1. Sr2GaAl (Amm2): r2SCAN+rVV10 mass per unit volume 3.52 g/cm3, E_compound − E_competing phases 39 meV per atom, cohesive energy per atom 3.02 eV/atom, Fermi-level density of states 0.79 per eV per atom
2. CuNi₂(PO₄)₂ (P2₁/c, #14): r2SCAN+U+rVV10 mass per unit volume 4.41 g/cm3, E_compound − E_competing phases 1 meV per atom
3. CaUZr22O24N16 (P1): r2SCANh mass per unit volume 5.21 g/cm3, E_compound − E_competing phases 30 meV per atom
4. Ti₃GeO₈ (P4₁22, #91): r²SCAN mass per unit volume 4.27 g/cm3, E_compound − E_competing phases 32 meV per atom, cohesive energy per atom 6.31 eV/atom
5. CrSb₂O₆(SO₄)₂ (R-3, #148): r²SCAN mass per unit volume 4.23 g/cm3, E_compound − E_competing phases 131 meV per atom, cohesive energy per atom 4.14 eV/atom
6. LiZr₂TaC₂S₂ (P6₃mc, #186), NM calculation: r²SCAN mass per unit volume 6.62 g/cm3, cohesive energy per atom 6.55 eV/atom, Fermi-level density of states 0.111 per eV per atom
7. Zr₂CO₂ (P-3m1, #164): r²SCAN mass per unit volume 6.26 g/cm3, cohesive energy per atom 7.44 eV/atom
8. CsLaTa2O7 (Pmc21): r²SCAN mass per unit volume 7.17 g/cm3, E_compound − E_competing phases -2 meV per atom, cohesive energy per atom 6.89 eV/atom
9. Zn₁₅PtSn₈O₃₂ (C2/m, #12), NM calculation: r2SCANh mass per unit volume 6.74 g/cm3
10. Sr₃IrO₆ (P-31c, #163): r²SCAN mass per unit volume 5.59 g/cm3, E_compound − E_competing phases 34 meV per atom, cohesive energy per atom 5.23 eV/atom
11. Ca₁₃Al₁₄ (C2/m, #12): r²SCAN mass per unit volume 2.14 g/cm3, E_compound − E_competing phases 2 meV per atom, cohesive energy per atom 3.16 eV/atom, Fermi-level density of states 0.50 per eV per atom
12. Sr₂Cu₂MgZrSe₆ (P2₁/c, #14): r²SCAN mass per unit volume 5.42 g/cm3, E_compound − E_competing phases -1 meV per atom, cohesive energy per atom 4.31 eV/atom